DFT results

Ag2MnO3 (space group Cmc21)
functional: PBE+U
largest spin moment on one atom: 3.430 μB